DFT results

According to PBEsol+D3(BJ), Cl replacing Se (site 1 of 3) in ordered GaSe0.375S0.625 in P1, No. 1 (1 in 6) (remark: doubtful: the moment doesn't fit the electron count, so bands are partly filled on this k-mesh) has a total spin moment per cell of 0.778 Bohr magnetons and a largest local magnetic moment (spin contribution) of 0.085 Bohr magnetons.

According to TASK, U2SiGeO8 in C2, No. 5 has a total spin moment per cell of 8 Bohr magnetons and a largest local magnetic moment (spin contribution) of 2.034 Bohr magnetons.

According to r²SCAN, As replacing Te (site 3 of 6) in Zn3Cd2MgTe6 in Pmm2, No. 25 (1 in 12) (remark: doubtful) has a total spin moment per cell of 0.407 Bohr magnetons and a largest local magnetic moment (spin contribution) of 0.065 Bohr magnetons.

At the r2SCAN+D4 level, Zn replacing Si in Mg2SiO4 in Fd-3m, No. 227 (1 in 8) shows a total spin moment per cell of 2 Bohr magnetons and a largest local magnetic moment (spin contribution) of 0.297 Bohr magnetons.

At the GGA-PBEsol level, S replacing N (site 2 of 5) in SrCsN9 in C2/c, No. 15 (1 in 36) shows a total spin moment per cell of 1 Bohr magnetons and a largest local magnetic moment (spin contribution) of 0.190 Bohr magnetons.

According to EV93, a neutral Nb monovacancy in NbBa3NaO6 in R-3c, No. 167 (44-atom cell) has a total spin moment per cell of 5.002 Bohr magnetons and a largest local magnetic moment (spin contribution) of 0.585 Bohr magnetons.

According to GGA-PBEsol, P replacing O in Ba2OTe in P4/nmm, No. 129 (1 in 8) has a total spin moment per cell of 1 Bohr magnetons and a largest local magnetic moment (spin contribution) of 0.427 Bohr magnetons.

At the r²SCAN level, a neutral Al monovacancy (4-fold site) in inverse spinel Al2NiO4 in Imma, No. 74 (28-atom cell) shows a total spin moment per cell of 5 Bohr magnetons and a largest local magnetic moment (spin contribution) of 1.185 Bohr magnetons.

At the DFT-LDA level, Ag replacing Ni in InNi3 in P63/mmc, No. 194 (8.33% Ag) (remark: doubtful) shows a total spin moment per cell of 0.004 Bohr magnetons.

According to WC, Bi replacing Te (next to 1 Cd and 3 Zn) in Zn4Cd3S3Te4 in R3m, No. 160 (1 in 12) (remark: doubtful) has a total spin moment per cell of 0.062 Bohr magnetons and a largest local magnetic moment (spin contribution) of 0.011 Bohr magnetons.

According to HSE03, Pb substituting for Fe (4-fold site) in magnetite (Fe3O4) in Fd-3m (4.17% Pb) has a total spin moment per cell of 108 Bohr magnetons and a largest local magnetic moment (spin contribution) of 4.002 Bohr magnetons.

At the MS0 level, a neutral Pb monovacancy in LiNbO3-type PbZnO3 in R3c, No. 161 (40-atom cell) shows a total spin moment per cell of 4 Bohr magnetons and a largest local magnetic moment (spin contribution) of 0.662 Bohr magnetons.

According to r²SCAN, vanadium replacing Sn in SnFeAg2Se4 in Pmn21, No. 31 (1 in 4) has a total spin moment per cell of 1 Bohr magnetons and a largest local magnetic moment (spin contribution) of 3.400 Bohr magnetons.

At the GGA-PBEsol level, a neutral interstitial Cu atom in CdRb2Cl2Br2 in I4/mmm, No. 139 (35-atom cell) (remark: doubtful) shows a total spin moment per cell of 0.467 Bohr magnetons and a largest local magnetic moment (spin contribution) of 0.038 Bohr magnetons.

According to r²SCAN, As replacing Ni in 2H-NiBaO3 in P63/mmc, No. 194 (1 in 6) has a total spin moment per cell of 1 Bohr magnetons and a largest local magnetic moment (spin contribution) of 0.467 Bohr magnetons.

According to WC, a neutral P monovacancy (site 1 of 4) in Ga4BNP4 in Cm, No. 8 (30-atom cell) has a total spin moment per cell of 0.996 Bohr magnetons and a largest local magnetic moment (spin contribution) of 0.174 Bohr magnetons.